Calculated properties

Compound & Case & Functional & Remark & Mean hop length along the easiest endless path [Å] \\
\hline
excess oxygen atom in a-NbN & mean value for the set of cells & r2SCAN on a learned potential's geometries & a learned potential made the glass & 1.3 \\